Simulation summary

crystal  space group  system  functional  remark  energy relative to the P3m1 ordering with 0% unlike pairs [meV atom⁻¹]
In4TeSe2S  P3m1  P3m1 order with 25% unlike pairs  PBE+D3  doubtful: it includes the strain energy of another functional's geometry  -0.582
In3Ga2AlSb6  P3m1, #156  P3m1 order with 12% unlike pairs  r2SCAN meta-GGA  doubtful: it includes the strain energy of another functional's geometry  0.555
Ga2TeSe  P3m1, #156  P3m1 order with 17% unlike pairs  PBE+D3(BJ)  -  -0.227
TiSnSe4  P3m1, #156  P3m1 order with 50% unlike pairs  MACE-MPA-0 (machine-learned potential)  doubtful: it includes the strain energy of another functional's geometry  5.711